amorphous multicomponent oxide with In, Ga and Zn cations in a mole ratio of 1:3:6, Ga atom (bonded to 5 O; to 4 O without the defect; 2.57 Å from the defect) at interstitial H (charge -1; as a hydroxyl; nearest metals Zn at 2.3 Å, Zn at 2.5 Å, Ga at 2.6 Å, Ga at 2.6 Å and Zn at 2.7 Å)
functional: LAK on r²SCAN geometries
remark: such values missed their lab check; a learned potential made the glass; it may ionize in a larger cell; metals trap two of the electrons, and in HSE06 such forms are almost never as stable as charge +1
⁷¹Ga C_Q: -14.1 MHz

amorphous gallium-zinc oxide (1:5 Ga:Zn), Zn atom (bonded to 4 O; 2.90 Å from the defect) at interstitial H (charge +1; as a hydroxyl; nearest metals Zn at 2.5 Å, Zn at 2.5 Å, Ga at 2.7 Å, Zn at 2.9 Å and Zn at 3.3 Å)
functional: HSE06 on r²SCAN geometries
remark: such values missed their lab check; a learned potential made the glass
C_Q(⁶⁷Zn): 25.3 MHz

baddeleyite (O<sub>2</sub>Zr), N–Si defect pair (N<sub>O</sub>–Si<sub>Zr</sub>), charge +2, at a 3-fold site of O, C1 symmetry, local vibrational mode: the only one, mainly a stretch of O-N
functional: r2SCAN meta-GGA
remark: its lab check passed, but had no case like this
harmonic ¹⁴N → ¹⁵N isotope shift for the defect N atom: -17.6 cm-1
¹⁶O → ¹⁸O isotope shift of the harmonic frequency for an O atom 1.37 Å from the defect N atom: -28.5 cm-1

alpha-quartz SiO2 (space group P3221), Zr on Si's site next to interstitial Li, charge 0, spin 1/2, about C2 symmetry, nucleus: O with 2 Si at 1.60 to 1.62 Å, 3.86 Å from the atom with the most spin, mean of 2 alike
functional: HSE06 hybrid DFT
¹⁷O hyperfine coupling (A<sub>xx</sub> + A<sub>yy</sub> + A<sub>zz</sub>)/3: -1.95 MHz
axial component of the ¹⁷O hyperfine tensor, (A∥ − A<sub>iso</sub>)/2: -0.21 MHz
nuclear quadrupole coupling constant of ¹⁷O: -5.05 MHz
asymmetry parameter η: 0.31
Voronoi spin population of the atom: 0.001 electrons